Calculations on an ordered monolayer of the amine C18H39N (R-NH2 → RNH2*, R = octadecyl) on bare (100) surface of MgO (4.55 molecules per nm², 2 per cell) with rev-vdW-DF2 (remark: not checked against measurements) yield a reaction energy per molecule (from the uncoated surface and the gas, negative if favourable) of -2.11 eV and a reaction energy per area (from the uncoated surface and the gas, negative if favourable) of -9.6 eV/nm².

Calculations on an ordered monolayer of the sulfonic acid C8H18O3S (R-SO3H → RSO3* + H*, R = octyl, H* on a surface anion) on bare rutile TiO2(110) (2.61 molecules per nm², 1 per cell) with optB88-vdW on rev-vdW-DF2 geometries (remark: not checked against measurements; sensitive to the slab's thickness) yield a reaction energy per molecule (from the uncoated surface and the gas, negative if favourable) of -3.13 eV.

Calculations on an ordered monolayer of the carboxylic acid C13H23F3O2 (R-COOH → RCOO* + H*, R = 12,12,12-trifluorododecyl, H* on a surface anion) on bare wurtzite ZnO(10-10) (2.98 molecules per nm², 1 per cell) with r²SCAN+rVV10 on rev-vdW-DF2 geometries (remark: not checked against measurements) yield a reaction energy per molecule (from the uncoated surface and the gas, negative if favourable) of -3.46 eV.

Calculations on an ordered monolayer of the amine C10H6F17N (R-NH2 → RNH2*, R = 1H,1H,2H,2H-perfluorodecyl) on bare GaN(10-10) (3.04 molecules per nm², 1 per cell) with optB88-vdW on rev-vdW-DF2 geometries (remark: not checked against measurements; protons moved, so the layer isn't quite the equation's product) yield a reaction energy per molecule (from the uncoated surface and the gas, negative if favourable) of -3.28 eV.

With BEEF-vdW on rev-vdW-DF2 geometries, we obtain for an ordered monolayer of the phosphonic acid C10H6F17O3P (R-PO(OH)2 → RPO3H* + H*, R = 1H,1H,2H,2H-perfluorodecyl, H* on a surface anion) on bare (10-10) surface of AlN (2.16 molecules per nm², 1 per cell) (remark: not checked against measurements; protons moved, so the layer isn't quite the equation's product) a reaction energy per molecule (from the uncoated surface and the gas, negative if favourable) of -6.98 eV.

Calculations on an ordered monolayer of the amine C10H6F17N (R-NH2 → RNH2*, R = 1H,1H,2H,2H-perfluorodecyl) on bare hexagonal La2O3(0001) (2.49 molecules per nm², 1 per cell) with r²SCAN+rVV10 on rev-vdW-DF2 geometries (remark: not checked against measurements) yield a reaction energy per molecule (from the uncoated surface and the gas, negative if favourable) of -1.48 eV.

With r²SCAN+rVV10 on rev-vdW-DF2 geometries, we obtain for an ordered monolayer of the carboxylic acid C12H22O2 (R-COOH → RCOO* + ½ H2, R = undec-10-enyl) on (0001) face of bare ruthenium (3.97 molecules per nm², 1 per cell) (remark: not checked against measurements) a reaction energy per molecule (from the uncoated surface and the gas, negative if favourable) of -2.24 eV and a work function of the uncoated surface of 5.17 eV.

With r²SCAN+rVV10 on rev-vdW-DF2 geometries, we obtain for an ordered monolayer of the thiol C7H8S (R-SH → RS* + ½ H2, R = benzyl) on (111) face of bare rhodium (4.6 molecules per nm², 2 per cell) (remark: not checked against measurements) a reaction energy per molecule (from the uncoated surface and the gas, negative if favourable) of -2.41 eV and a work function of the uncoated surface of 5.25 eV.